Within ωB97M-V/SMD//B3LYP-D4, the second transition state (TS2) of Ga–As bond oxidation by H2O2 in water, Ga(OH)2(H2O)–AsH2 GaAs model cluster (3 further explicit waters, etchant at 1 mol/L, multistep oxidation; at this point: Ga-O forms, As-O forms, Ga-As breaks and O-O breaks) (remark: probably too high, as this functional overestimates saddles with a long O-O bond) is found to have a Wiberg bond order between the central Ga and the leaving As of 0.78, an IAO atomic charge at the Ga centre of 1.12 e and an IAO charge on the leaving As of -0.01 e.